the gas-phase reaction cyclo[CH(CH3)CH2CH2CH2CH2CH2] → cyclo[CH(CH3)CH2CH2CH2CHCH] + H2 was studied in PBE0-D3(BJ) (remark: not checked against measurements), where its ΔH_298K of reaction equals 134.5 kJ/mol and its reaction entropy ΔS at T = 298 K and p = 1 bar equals 132 J/(mol K).
Within r2SCAN with spin–orbit coupling + Boltzmann transport with a constant mean free path, tetragonal ZrTiAs (No. 139) (relaxed using the r2SCAN functional) (remark: not checked against measurements) is found to have a transverse orbital magnetoresistance Δρ/ρ at Bλ = 100 T nm (averaged over three axes) of 3.2 %, a transverse orbital magnetoresistance Δρ/ρ at Bλ = 1000 T nm (averaged over three axes) of 72 %, an orbital magnetoresistance with field parallel to current (average of three axes, B times mean free path = 100 T nm) of 1.4 % and an orbital magnetoresistance with field parallel to current (average of three axes, B times mean free path = 1000 T nm) of 26 %.
Within ωB97X-D3(BJ), the transition state of the gas-phase reaction Mo(MeCp)(CO)(NO) + cyclo[NHSiH2NHSiH2] → MoH(cyclo[NSiH2NHSiH2])(MeCp)(CO)(NO) (singlet path; second reactant: a molecular model of a silazane ring of two Si; surface modeled: silicon nitride) is found to have a d(H–N) of the breaking bond of 1.52 Å, a MBO of the breaking H–N bond of 0.17, a length of the forming Mo–H bond of 1.72 Å, a Mayer bond order between the bond-forming Mo and H atoms of 0.56, a length of the forming Mo–N bond of 2.13 Å and a Mayer bond order between the bond-forming Mo and N atoms of 0.50.
an O-Hf3 dangling bond near the amorphous-HfO$_2$/monolayer-MoS$_2$ heterointerface (1.5 Å deep in a-HfO$_2$, measured from interface 2) was studied in HSE06+D3(BJ) (remark: one site in one model; the defect moves or rebonds away from this site; this method missed its lab check; includes rebonding), where its mass-weighted displacement ΔQ between charge states +1 and -1 equals 9.1 amu^½ Å.